{"compound": "gas-phase dissociation Rh(acac)(cod) → Rh(cod) + acac", "system": "acac: acetylacetonato, cod: 1,5-cyclooctadiene", "method": "PBE0-D3(BJ)//ωB97X-D3(BJ)", "remark": "not checked against measurements", "bond strength (BDE, 0 K) [eV]": 4.22}
{"compound": "the aqueous cleavage of the Si-Si bond of SiH2(OH)-SiH3 (a cluster model of silicon) by OH⁻", "system": "3 further explicit waters, etchant at 1 mol/L, associative path", "method": "r²SCAN-D4/SMD//B3LYP-D4", "remark": "this method missed its lab check", "ΔG‡ at 25 °C (maximum rise in G from the reactants or any prior minimum) [kJ mol⁻¹]": 50.1, "log₁₀(k_TST/s⁻¹) per bond (25 °C, [etchant] = 1 M)": 4.0}
{"compound": "hydrogen-passivated (2×1) reconstruction of the silicon (001) surface, outside the reaction site", "system": "reaction H2O(g) → OH* + H* (dissociative adsorption) at the two atoms of one dimer (bare Ge and bare Ge), 2.36 nm² cell", "method": "transition-state theory on rev-vdW-DF2//r²SCAN+rVV10", "remark": "r2SCAN+rVV10 missed its lab check on barriers", "log10 of the rate in s⁻¹ per unoccupied site for gas-phase reactant at 1 Torr crossing the barrier at 400 °C": 1.2, "log10 of the rate in s⁻¹ per unoccupied site for gas-phase reactant at 1 Torr crossing the barrier at 600 °C": 1.5, "log10 of the rate in s⁻¹ per unoccupied site for gas-phase reactant at 1 Torr crossing the barrier at 800 °C": 1.7, "log10 of the rate in s⁻¹ per unoccupied site for gas-phase reactant at 1 Torr crossing the barrier at 1000 °C": 1.9, "log₁₀ of the first-order rate constant for reaction from the adsorbed state, in s⁻¹, at 400 °C": 7.7, "log₁₀ of the first-order rate constant for reaction from the adsorbed state, in s⁻¹, at 600 °C": 8.6}
{"compound": "sapphire (Al2O3)", "system": "Y on the Al site, neutral", "method": "r2SCAN", "Y-O bond length (3 nearest O atoms) [Å]": 2.06, "Y–O stretching force constant for the 3 nearest O neighbors [eV/Å²]": 15.1, "4th to 6th shortest Y–O interatomic distance [Å]": 2.29, "radial spring constant between yttrium and the 4th to 6th closest oxygen atoms [eV/Å²]": 3.7}
{"compound": "gas-phase dissociation RuCpEt → RuEt + Cp", "method": "ωB97M-V//ωB97X-D3(BJ)", "remark": "not checked against measurements; a species has a lower, rearranged form", "bond strength (BDE, 0 K) [eV]": 4.22}
{"compound": "a-In–Ga–Zn–O with cation ratio In:Ga:Zn = 3:2:1", "system": "In atom (bonded to 5 O at 2.07 to 2.18 Å) (the higher in coupling of 2 such), defect-free, quenched sample 1", "method": "r²SCAN with semicore states", "remark": "such values missed their lab check, which had only other elements; a learned potential made the glass", "C_Q(¹¹⁵In) [MHz]": 359}
{"compound": "H2O2-mediated Ge–O bond scission in the GeO2 model cluster GeCl2(OH)-OGeH3 in water without cleavage of the etchant's O–O bond", "system": "3 further explicit waters, etchant at 1 mol/L, associative path", "method": "r²SCAN-D4/SMD//B3LYP-D4", "remark": "this method missed its lab check; the change with temperature is unreliable", "log₁₀(k_TST/s⁻¹) per bond (80 °C, [etchant] = 1 M)": 4.0}
{"compound": "a-In–Ga–Zn–O with cation ratio In:Ga:Zn = 1:3:6", "system": "Zn atom (bonded to 4 O; to 6 O without the defect; 3.44 Å from the defect) at an O vacancy holding one H (charge -1; as H on metal; the missing O was bonded to 2 In, 1 Ga and 1 Zn; nearest metals In at 2.0 Å, Zn at 2.0 Å, Ga at 2.5 Å, In at 2.6 Å and Zn at 3.1 Å)", "method": "r2SCAN", "remark": "such values missed their lab check; a learned potential made the glass; the structure isn't a minimum in HSE06; metals trap two of the electrons, and in HSE06 such forms are almost never as stable as charge +1; includes a lasting rearrangement of the glass", "C_Q (e²qQ/h) of ⁶⁷Zn [MHz]": -17.0, "EFG asymmetry parameter η": 0.65}
{"compound": "amorphous SiO2 of ordinary density, built by bond switching", "system": "reaction Si-O + HF → Si-F + H-O of one molecule with one Si-O bond, at one 1.64 Å bond picked for a low transition state, with the attacked Si bonded to 4 O, and the leaving O to 2 Si at an angle of 129° to the bond", "method": "r²SCAN on r²SCAN+rVV10 geometries", "remark": "barely checked against measurements; the glass is a bond-switching model; probably about 0.2 eV too low, to judge by coupled cluster on molecules; the highest of 2 saddles", "reaction barrier measured from the free molecule and the empty glass [eV]": 0.46, "ΔE‡ relative to the molecule's lowest minimum beside the bond [eV]": 0.91}
{"compound": "SiCl4 adsorbed on GaN(0001), with H on three in four of the top Ga atoms", "system": "coverage 0.95 per nm², reacted: split into SiH2Cl2 (with H2 from the surface, on Ga) and 2 × Cl (on Ga), 2 Si-Cl bonds opened", "method": "ωB97M-V//r²SCAN+rVV10", "remark": "not checked against measurements; the slab has an unscreened polarization field; other products may be lower", "reaction energy for chemisorption from the gas, with reaction at the surface (negative = exothermic) [eV]": -1.66}
{"compound": "surface reaction WF6_ads + H_ads → WF5_ads + HF_ads on Si-terminated tetragonal WSi2(112)", "method": "harmonic transition-state theory on r²SCAN+rVV10//rev-vdW-DF2", "remark": "the same calculation in rev-vdW-DF2 missed its lab check on barriers; only an estimate, as no saddle converged; further bonds break past the saddle", "log10 of the forward reaction rate per site in s⁻¹ at unit coverages and 200 °C": -6.5, "log10 of the forward reaction rate per site in s⁻¹ at unit coverages and 300 °C": -3.3, "log10 of the forward reaction rate per site in s⁻¹ at unit coverages and 400 °C": -1.1, "log10 of the backward rate constant in site⁻¹ s⁻¹ at 300 °C and unit coverages": 5.5}
{"compound": "Al(CH3CH(CH2)CH3)3 adsorbed on Al-terminated RuAl(100) precovered with 14.9 Al per nm²", "system": "1.61 nm² cell", "method": "rev-vdW-DF2", "remark": "an adsorbed state may be short-lived; the layer is metastable", "shortest Al(adsorbate)–Al(surface) bond length [Å]": 2.92, "Al-C bond length of the adsorbed species [Å]": 2.02, "r_max(C–C), adsorbate-internal bonds [Å]": 1.54}